DFT results

compound, symmetry, case, functional, calculated energy band gap [eV], lab value
monoclinic Mg2GeSiN4, #7, uniaxial [100] strain of -2%, PBEsol+D3(BJ), 3.58, -
trigonal MgZnSe2, #156, -, HSE06@PBE, 2.48, -
w-boron nitride, -, -, HSEsol, 6.40, "BN (hexagonal, P63/mmc): band gap = 6.4 eV (approximate)"
monoclinic SiGe, #8, -2% biaxial strain parallel to (010), HSE06@PBE, 0.72, "Si0.5Ge0.5 (alloy, amorphous): optical gap = 1.45 eV (film, hydrogenated a-Si,Ge:H, about 50 at.% Ge, glow discharge, Tauc plot)"
triclinic Sn3Si2GeS12, #1, -, HSE06@PBE, 2.57, -
InGaSSe, R3m, -1.5% uniaxial strain along [11-20], PBE+D3(BJ), 0.87, -
hexagonal CoSbS2Te2, #187, -, PBE, 0.00, -
rhombohedral Mg2Zn3Te5, #160, -, PBE, 1.23, -
MgCdZn2O4, Pm, -, LDA, 0.71, -
monoclinic In3GaAs2Sb2, #8, -1.2% biaxial strain parallel to (010), SCAN, 0.00, -
Al2CS, P3m1, -, HSE06, 2.50, -
Sn3GeSSe7, -, "sheet, -1% biaxial strain in its plane", HSE06+D3(BJ), 1.13, -